Simulation summary

Formula & Symmetry & Case & Functional & Result \\
\hline
TaIrAl & Cmcm & (113) surface & r2SCAN meta-GGA & surface energy per unit area 2.32 J/m2 \\
HNZr & #189 & - & r2SCAN meta-GGA & calculated lowest direct bandgap 1.52 eV \\